Simulation summary

At the r2SCAN+rVV10 level, the etch step F2(g) → 2 F (each on 1 Si) (F2 breaking its F-F bond) on clean Si(100)-p(2×2) surface with buckled dimers (1.18 nm² supercell) (remark: its k-points omit Γ, so the gap may be too wide) shows a theoretical band gap of the thin slab before the reaction step, including surface states of 0.44 eV and a theoretical electronic gap of the thin slab model with surface-bound products, counting surface states of 0.58 eV. At the HSE06-D3(BJ)//r2SCAN+rVV10 level, the etch step (*N)2SiF2 + H2O(g) → (*N)SiF2(OH) + *NH (H2O breaking the Si-N back bond; once the site has reacted with 1 HF; the site also has a dative bond to *NH) on amorphous Si3N4 with 4.3 NH2 and 4.3 NH per nm² (at the Si that starts bonded to F at 1.64, F at 1.68, N at 1.86, N at 1.96 and N at 1.97 Å, whose 1.96 Å bond breaks, 1.16 nm² cell) (remark: its edge-sharing tetrahedra may be unusually reactive; one patch of a glass that a learned potential made; one site of one small amorphous model; other bonds change too; the surface is metastable, as it has a lower form) shows a theoretical electronic gap of the thin slab model with surface-bound products, counting surface states of 4.62 eV. According to HSE06-D3(BJ)//r2SCAN+rVV10, the reaction O-H* + SiHCl3 → O-SiCl3* + H2 (first ligand exchange) on SiO$_{2}$(101) (α-cristobalite, 4.9 single silanols/nm²) (1.63 nm² surface cell) has a theoretical thin-slab band gap including surface states before the reaction of 7.75 eV, a slab HOMO energy vs. vacuum before reaction of -9.20 eV, a slab LUMO energy relative to vacuum before the reaction step of -1.44 eV, a theoretical HOMO–LUMO gap of the thin slab at the TS (including surface states) of 6.82 eV, a theoretical post-reaction bandgap of the thin slab with surface states included and any volatile product desorbed of 7.71 eV and a slab HOMO energy vs. vacuum after reaction (any gas-phase product removed) of -9.11 eV.